compound, case, functional, remark, result
β-Si₃N₄, "substitutional Ta impurity at the Si site (Ta(Si)), charge +1, atom: N with 2 Si at 1.75 Å and 1 Ta at 1.92 Å, 1.9 Å from the defect", PBEsol ΔSCF on r2SCAN geometries, such values missed their lab check, core-level N 1s binding-energy shift (relative to the same site in the perfect crystal) 0.68 eV; core-level N 1s binding-energy shift (relative to the mean over N's sites in the perfect crystal) 0.78 eV
"hydroxylated α-cristobalite SiO₂(101) (single silanols, 4.9 OH/nm²)", "N atom (in C8H19MoN2; bonded to C and Mo; accepting an H bond from O; one of 2 alike) of the adsorbed product of the step O-Mo(NtBu)2(NMe2)* → O-MoH(NtBu)2* + MeN=CH2 (earlier: Mo(NtBu)2(NMe2)2 binds at O-H and loses NMe2 as HNMe2), coverage 0.61 × 10¹⁴ cm⁻²", HSE06 ΔSCF on r2SCAN+rVV10 geometries, not checked against measurements; the product may have lower forms, core-level N 1s binding-energy shift (relative to N bonded to C and Mo in gaseous Mo(NtBu)2(NMe2)2) 0.85 eV